Simulation summary

Ba3In2Sn3 [P21/m], bismuth-on-tin substitution (9-fold site), substituted fraction x = 1/12; r²SCAN; substitution energy -0.3 eV
Zr2GaN [R3m], (11-20) slab, 9.7 Å slab; LDA (remark: doubtful: it includes the strain energy of another functional's geometry); surface energy 2.0 J/m²
YUO4 [I41/amd], protactinium-on-uranium substitution, substituted fraction x = 1/4; GGA-PBEsol; lattice constant a 5.307 Å; lattice constant c 10.59 Å; mean distance from the doped site to its 8 nearest neighbours 2.275 Å; change in volume per atom 0.588 %
HfZrVS6 [R3], neutral vacancy on the hafnium sublattice, 36-atom simulation cell; rVV10; net spin moment of the cell 0.000 μB; largest spin moment on one atom 0.000 μB
TaW2MoP4 [P-6m2], (11-20) slab, 8.1 Å slab; HISS (remark: doubtful: it includes the strain energy of another functional's geometry); surface energy 2.9 J/m²
MnFeAl4 [P4/mmm], nickel-on-manganese substitution, substituted fraction x = 1/4; r²SCAN; density of states within about 0.4 eV of the Fermi level 0.307 states/eV per atom; spin polarisation near the Fermi level -33.10 %; net spin moment of the cell 5.941 μB; largest spin moment on one atom 2.537 μB
Li3LaAs2, (10-10) film, about 11 Å thick, with Cu for the outermost Li; HSEsol; computed band gap 0.7 eV
Nb2WSi2 [P4/mbm], (100) slab, 9.8 Å slab; HSE06 (remark: doubtful: it includes the strain energy of another functional's geometry); surface energy 2.6 J/m²
La2PdSi3 [P6/mmm], neutral Pd-on-La antisite (next to 12 Si), 24-atom cell, from the pure elements; PET-MAD-S 1.6 (machine-learned potential); defect formation energy 2.9 eV
Zr8C3N4 [C2/m], neutral nitrogen interstitial, 30-atom simulation cell; r2SCAN+SOC; density of states within about 0.4 eV of the Fermi level 0.272 states/eV per atom
Cs3NaAu2As2 [Pm]; SevenNet-l3i5 (machine-learned potential); energy of formation -0.5 eV per atom
La2Pt3InSi4 [P-4m2], neutral platinum antisite on the silicon site (site 2 of 3), 30-atom supercell, referenced to the pure elements; r²SCAN; defect formation energy 1.0 eV